{"compound": "tetragonal RbClF4", "space_group": "#140", "method": "r2SCAN+rVV10", "volume [Å³ per atom]": 18}
{"compound": "hexagonal dysprosium gallium oxide (DyGaO3)", "space_group": "#185", "method": "DFT (r2SCAN)", "largest coupling of a longitudinal thickness vibration [%]": 0.0, "largest longitudinal piezoelectric strain coefficient [pC/N]": 0.6, "largest longitudinal piezoelectric stress coefficient [C/m²]": 0.11, "largest transverse coefficient e31,f of a clamped film [C/m²]": 0.07, "largest longitudinal piezoelectric voltage coefficient [mV m/N]": 5.8, "largest harvesting figure e31,f²/ε [GPa]": 0.0}
{"compound": "tetragonal LaBiO2Cl2", "space_group": "#129", "method": "DFT (r2SCAN)", "volume [Å³ per atom]": 19}
{"compound": "Cr2AlC MAX phase", "space_group": "P63/mmc", "method": "a learned potential, quasi-harmonic to first order, on a structure that the potential relaxed and DFT didn't", "thermal expansion along c at 300 K by a learned potential [10⁻⁶/K]": 6.7, "observed": "linear thermal expansion coefficient 12 10⁻⁶/K (along c, 298 to 1073 K, high-temperature XRD)"}